Computed values

Task: estimate the r²SCAN result for the V_O-Si_La associate in hexagonal La2O3 (charge +3, at a 4-fold site of O, 6-fold site of O and a 4-fold site of O, C1 symmetry, local vibrational mode: the 4th highest of 4).
Answer: fraction of the mode's kinetic energy localized on the defect's Si atom 0.29, fractional contribution to the mode's kinetic energy from the larger contributor of 2 oxygen atoms 1.66 Å from the defect's silicon 0.28, fractional contribution to the kinetic energy of the mode from one oxygen atom located 1.67 Å from the defect silicon 0.23, KE(O)/KE(mode) for O at 1.66 Å from defect Si (lower ratio of 2 such atoms) 0.13, fractional contribution to the kinetic energy of the mode from one oxygen atom located 1.68 Å from the defect silicon 0.05 and vibration angle of the defect's Si atom with respect to the c-axis 18 degrees

Task: estimate the r²SCAN result for Al on Ga's site next to a vacancy of Ga in wurtzite GaN (space group P63mc) (charge -2, C1 symmetry, local vibrational mode: the 3rd highest of 5 found about its light atoms, in a phonon gap).
Answer: fractional contribution to the kinetic energy of the mode from one nitrogen atom located 1.90 Å from the defect aluminum 0.02 and vibration angle of the defect's Al atom with respect to the c-axis 74 degrees